With DD-r2SCAN, we obtain for B on Si's site next to interstitial H in α-quartz SiO2 in P3221 (net spin 1 μB at charge +1 and 0 μB at charge 0) a (+1/0) thermodynamic transition level above the valence band edge of 1.72 eV and a donor ionization energy (+1/0) of 8.86 eV.
With RPBE//r2SCAN+rVV10, we obtain for the reaction O-H* + O-BCl2* → (O)2BCl* + HCl (later ligand exchange; following O-H* + BCl3 → O-BCl2* + HCl; the grafted B is bonded to one O of the surface) on α-Al₂O₃(0001), hydroxylated, 15.3 bridging OH groups/nm² (1.37 nm² slab cell) (remark: not checked against measurements) a reaction energy with products at infinite separation of -0.25 eV, a ΔEr to the adsorbed product state, prior to desorption of -0.46 eV and a desorption energy of the gas-phase product of 0.20 eV.
Calculations on the dissociation of adsorbed CH₃CH₂CH₂CH₃ into adsorbed CH₃CH₂CH₂CH₂ and H on the Al/Sc-terminated Al₃Sc(111) surface with harmonic transition-state theory on optB88-vdW//rev-vdW-DF2 (remark: the same calculation in rev-vdW-DF2 missed its lab check on barriers) yield a log10(kf/s⁻¹) at 200 °C of -0.3, a log10(kf/s⁻¹) at 300 °C of 1.9, a log10(kf/s⁻¹) at 400 °C of 3.4, a log10 of the reverse rate constant in s⁻¹ at 300 °C, per site at unit coverages of 2.9 and a log10 of the fraction of gas-phase collisions with the surface that lead to reaction at 300 °C of -9.7.
With ωB97M-V without VV10//ωB97X-D3(BJ), we obtain for gaseous OsBr2 (name: osmium dibromide) (remark: not checked against measurements) an isotropic static electronic polarizability of 12.9 Å³.
Calculations on the gas-phase reaction BiMe2(iPr) → BiMe2 + iPr with a collision-limit estimate on ωB97M(2)//PBE0-D3(BJ) (remark: not checked against measurements) yield a maximum possible log10 k∞ at 200 °C, k∞ in s⁻¹ of -2.1, a maximum possible log10 k∞ at 300 °C, k∞ in s⁻¹ of 1.7 and a maximum possible log10 k∞ at 400 °C, k∞ in s⁻¹ of 4.3.
With r2SCAN on r2SCAN+rVV10 geometries, we obtain for an N atom (bonded to H, C and N) of intact adsorbed benzotriazole on pristine TiN (100) facet (at a coverage of 0.86/nm²) a ground-state Bader charge of N of -0.88 e, a Bader charge of N with the core hole (hole charge included) of -0.99 e and a core-hole-induced increase in the adsorbate's Bader electron count (overestimates CT) of 0.92.
Calculations on a surface Hf atom (bonded to 7 O; 1.6 Å below the adsorbate-free surface's top heavy atom) beside intact adsorbed NMe3 on hydroxylated monoclinic HfO₂ (1̄11) facet with 2.3 terminal OH and 2.3 μ-OH groups per nm² (at a coverage of 0.76/nm²) with HSE06 ΔSCF on r2SCAN+rVV10 geometries (remark: its lab check passed, but had no case like this; its calibration, in a metal, may not carry over; less sure for a transition metal in a compound) yield a Hf 4f7/2 core-level binding energy (CLBE, from the surface's pre-adsorption vacuum level, aligned to one measured peak) of 21.63 eV.
With ωB97M-V//ωB97X-D3(BJ), we obtain for the gas-phase dissociation Rh(acac)(C2H4)⁺ → Rh(C2H4) + acac⁺ (rearranged) (acac: acetylacetonato) (remark: not checked against measurements) a reaction energy for dissociation at 0 K of 4.64 eV.
With r2SCAN+rVV10, we obtain for polar orthorhombic (Pca21) ZrO2 with Fe on 12.5% of the cation sites and compensating vacancies on 3.12% of the O sites (stress-free, one quasi-random Zr28Fe4O62 cell, uniform polarization reversal with oxygen crossing the cation planes, through Pbcm) (remark: not checked against measurements; includes an atom's hop to another site; an electronic state is unsure) a transition-state energy for polarization switching, relative to the initial polar state of 123.3 meV per formula unit, a reaction energy of polarization switching, E_final − E_initial, without dopant rearrangement of 23.0 meV per formula unit and a c-axis spontaneous polarization, half the polarization change on switching of 73.0 μC/cm2.
With HSE06 on r2SCAN geometries, we obtain for an O atom (bonded to 2 In, 1 Ga and 1 Zn; 3.19 Å from the defect) at an O vacancy holding one H (charge -1; as H on metal; the missing O was bonded to 3 In and 1 Zn; nearest metals Zn at 1.5 Å, Zn at 1.7 Å, Zn at 1.8 Å, Zn at 2.4 Å and Zn at 3.2 Å) in a-InGaZnO₄ (remark: such values missed their lab check; a learned potential made the glass; metals trap two of the electrons, and in HSE06 such forms are almost never as stable as charge +1; includes a lasting rearrangement of the glass) a NQCC C_Q for ¹⁷O of -3.09 MHz.
With RPBE//rev-vdW-DF2, we obtain for the bond scission of adsorbed CH₃CHCHC that gives CH₃CCHC* and H* on ruthenium (101̄1) a barrier height from the adsorbed reactant to the transition state of 0.56 eV.
With B3LYP-D4/C-PCM, we obtain for the first transition state in the aqueous cleavage of the Si-N bond of Si(NH2)3-N(SiH3)2 (a cluster model of silicon nitride) by F⁻ with NH4⁺ (3 further explicit waters, etchant at 1 mol/L, its parts already together, associative path; at this point: Si-O forms and H transfer) an interatomic distance r(Si-N) for the bond to the departing group of 1.727 angstrom, a magnitude of the imaginary wavenumber of 72 1/cm, a length of the forming Si–O bond of 2.582 angstrom and an angle between the forming bond and the leaving-group bond of 84 °.
With transition-state theory on optB88-vdW//r2SCAN+rVV10, we obtain for (cyclopentadienyl)tris(dimethylamido)hafnium adsorbed on a full inhibitor layer of aniline (bound by aniline → C6H6N* + ½ H2; 2.0 per nm²) on clean W(110) (lateral cell area: 1.48 nm²) (remark: not checked against measurements; its electronic state is in doubt; with estimated vibrations) an activation energy of non-dissociative desorption at 250 °C (Arrhenius) of 1.11 eV, a base-10 logarithm of the rate constant for desorption of the intact molecule in s⁻¹ at 150 °C of 5.9, a base-10 logarithm of the rate constant for desorption of the intact molecule in s⁻¹ at 250 °C of 8.4 and a base-10 logarithm of the rate constant for desorption of the intact molecule in s⁻¹ at 350 °C of 10.1.
Calculations on polar orthorhombic (Pca21) Hf₀.₅Zr₀.₅O₂ with La on 6.25% of the cation sites and compensating vacancies on 1.56% of the O sites (-2% biaxial strain relative to the polar phase's (001) plane, lowest-energy orientation for this phase, one Hf₁₅Zr₁₅La₂O₆₃ SQS cell) with HSE06 on r2SCAN+rVV10 geometries (remark: not checked against measurements) yield an energy relative to the polar orthorhombic Pca2_1 film of -26.9 meV per formula unit.
Calculations on Ga-site Al complexed with a native N interstitial (Al_{Ga}–Nᵢ) in wurtzite gallium nitride (charge 0, spin 1/2, about C1 symmetry, nucleus: N with 1 N at 1.36 Å, 2 Ga at 1.89 to 1.95 Å and 1 Al at 2.15 Å, part of the defect, 1.36 Å from the atom with the most spin) with HSE06 yield a p contribution to the site's PAW-sphere spin magnetisation of 0.175 electrons.
Calculations on HfCuSi in Pnma (r2SCAN structure, axes b < a < c) with r2SCAN yield a Sharvin conductance per unit area through the (111) plane of 0.395 ×10¹⁵ S/m².
With r2SCAN+rVV10, we obtain for zinc blende GaN with Ca on 12.5% of the cation sites and compensating vacancies on 4.17% of the N sites (stress-free, one quasi-random Ga42Ca6N46 cell) (remark: not checked against measurements) a ΔE relative to wurtzite of 40.1 meV per formula unit.
Calculations on a freestanding (100)-oriented monoclinic Hf₀.₅Zr₀.₅O₂ (P21/c) thin film with a thickness of 6 cation layers (layer-by-layer Hf/Zr alternation, 1 O per surface exchanged for Cl (2 Cl per O) in a 27 Å² cell) with r2SCAN+rVV10 (remark: not checked against measurements) yield an average bond length in cation layer 1 from the surface (averaged over both surfaces) of 2.194 angstrom, an average bond length in cation layer 2 from the surface (averaged over both surfaces) of 2.134 angstrom and an average bond length in cation layer 3 from the surface (averaged over both surfaces) of 2.134 angstrom.
With PW6B95-D3(BJ)//ωB97X-D3(BJ), we obtain for the gas-phase protolysis Ru(C2H5)Cp(CO)2 + H2O2 → Ru(OOH)Cp(CO)2 + C2H6 (remark: the same calculation in ωB97M-V missed its lab check on activation energies) an enthalpy of the singlet transition state relative to the separated reactants at 298 K of 190.2 kJ mol⁻¹.
With PBE0-D3(BJ)//ωB97X-D3(BJ), we obtain for the gas-phase dissociative ionization e⁻ + BH2(OEt) → BH2⁺ + OEt + 2 e⁻ (remark: not checked against measurements; a structure keeps a stray imaginary mode) a thermochemical threshold Eth(0 K) of 14.20 eV.
Calculations on the reaction CH2CO* + O* → CHCO* + OH* on Mo(110) with optB88-vdW//rev-vdW-DF2 (remark: not checked against measurements) yield a reaction energy E_rxn, non-interacting separate adsorbates of 0.65 eV.
With transition-state theory on optB88-vdW//r2SCAN+rVV10, we obtain for the reaction O-H* + MoCl5 → O-MoCl4* + HCl on OH- and NH-terminated β-Si₃N₄(0001) (6.0 OH/nm², 6.0 NH/nm²) (cell footprint 1.50 nm², gas pressure set to 10 Pa) (remark: r2SCAN+rVV10 missed its lab check on sticking probabilities; a higher saddle may lie on the way; the slab has a lower form) a base-10 logarithm of the reactive sticking coefficient, 250 °C of -4.1.
With r2SCAN on HSE06 geometries, we obtain for a substitutional S atom complexed with interstitial C (S_{Si}–Cᵢ) in diamond cubic silicon (charge +1, spin 1/2, about Cs symmetry, nucleus: C with 1 S at 1.74 Å and 2 Si at 1.89 Å, part of the defect and with the most spin) (remark: in a test radical the isotropic part was over 25% off the all-electron value) an isotropic ¹³C hyperfine coupling constant of 82.6 MHz and an axial component b of the carbon-13 hyperfine tensor (A∥ = a + 2b) of 40.7 MHz.
With rev-vdW-DF2, we obtain for the reaction Pt(MeCp)(CH3)* → Pt(CH3)* + (MeCp)* on Pt(111) (remark: this method puts whole depositions too far uphill) a reaction energy E_rxn, non-interacting separate adsorbates of -0.12 eV.
Calculations on gaseous MgCl(SMe) (name: chloro(methanethiolato)magnesium) with ωB97M-V without VV10//ωB97X-D3(BJ) yield an electric dipole moment of 1.60 D.
Calculations on germanium (Ge) in Fd3̄m, cubic ((111)[112̄] shear superimposed on a constant hydrostatic tensile stress of 2 GPa, other stress components relaxed, stress and strain relative to the hydrostatic state) with r2SCAN yield a strain enthalpy at 42% shear strain of 315.3 meV atom⁻¹.
Calculations on N on O's site next to a vacancy of O in Cu2O in Pn-3m (charge -1, atom: N with 4 Cu at 1.81 Å, part of the defect) with r2SCAN ΔSCF (remark: such values missed their lab check) yield a N 1s core-level shift with respect to N_O in the -1 charge state of 0.10 eV, an initial-state N 1s binding-energy shift with respect to the N_O defect with charge -1 of 0.15 eV and a final-state contribution to the N 1s core-level shift relative to N on the O site in charge state -1 of -0.05 eV.
With RPBE, we obtain for the Σ59 (7-13)[11-2] symmetric tilt grain boundary in CsCl-type IrAl (remark: not checked against measurements) an EGB of 1.366 J/m^2.
Calculations on the aqueous equilibrium [TaO(OH)4(H2O)]⁻ + C3H4O4 ⇌ [TaO(C3H2O4)(OH)2(H2O)]⁻ + 2 H2O (ligand, in any protonation state: malonate) with r2SCAN-D4/SMD//B3LYP-D4 with no outer waters (remark: not checked against measurements, and ωB97M-V/SMD's mean absolute error on binding constants is 8.1 log units) yield a log10(Keq) at T = 25 °C of 12.4.
Calculations on gaseous TaHF (name: fluorohydridotantalum) with ωB97M-V without VV10//ωB97X-D3(BJ) (remark: not checked against measurements; a ground state's spin is unsure) yield an isotropic static electronic polarizability of 8.54 Å³.
With scalar-relativistic PBE0, we obtain for a single gas-phase pair of neutral Ar and Te atoms (lowest electronic state found, relative to the separated-atom limit) (remark: not checked against measurements) an interatomic potential energy U(r) at r = 2 Å of 3.741 eV, an interatomic potential energy U(r) at r = 2.2 Å of 2.053 eV, an interatomic potential energy U(r) at r = 2.4 Å of 1.397 eV, an interatomic potential energy U(r) at r = 2.6 Å of 0.892 eV, an interatomic potential energy U(r) at r = 2.8 Å of 0.461 eV and an interatomic potential energy U(r) at r = 3 Å of 0.231 eV.
With LAK on r2SCAN geometries, we obtain for an O atom (bonded to 1 In and 2 Zn; to 1 In and 4 Zn without the defect; 3.76 Å from the defect) at interstitial H (charge +1; as a hydroxyl; nearest metals Zn at 2.3 Å, Zn at 2.4 Å, Zn at 2.4 Å, Zn at 2.6 Å and Zn at 2.6 Å) in amorphous In-Zn-O with In:Zn = 1:3 (remark: such values missed their lab check; a learned potential made the glass) a NQCC C_Q for ¹⁷O of 3.04 MHz.